Computed values

Within G0W0@ωB97X-D3(BJ)//ωB97X-D3(BJ), gaseous GeCl2(NHMe2) (name: dichloro(dimethylamine)germanium) is found to have a binding energy of occupied level 1 counted down from the HOMO, degenerate levels counted once of 9.1 eV, a binding energy of occupied level 2 counted down from the HOMO, degenerate levels counted once of 10.5 eV, a binding energy of occupied level 3 counted down from the HOMO, degenerate levels counted once of 10.9 eV, a binding energy of occupied level 4 counted down from the HOMO, degenerate levels counted once of 11.0 eV, a binding energy of occupied level 5 counted down from the HOMO, degenerate levels counted once of 11.7 eV and a binding energy of occupied level 6 counted down from the HOMO, degenerate levels counted once of 12.3 eV.
Within G0W0@ωB97X-D3(BJ)//ωB97X-D3(BJ), gaseous Se(OH)(OtBu) (name: (tert-butoxo)(hydroxo)selenium) is found to have a binding energy of occupied level 1 counted down from the HOMO, degenerate levels counted once of 8.6 eV, a binding energy of occupied level 2 counted down from the HOMO, degenerate levels counted once of 10.6 eV, a binding energy of occupied level 3 counted down from the HOMO, degenerate levels counted once of 11.1 eV, a binding energy of occupied level 4 counted down from the HOMO, degenerate levels counted once of 12.4 eV, a binding energy of occupied level 5 counted down from the HOMO, degenerate levels counted once of 12.6 eV and a binding energy of occupied level 6 counted down from the HOMO, degenerate levels counted once of 12.9 eV.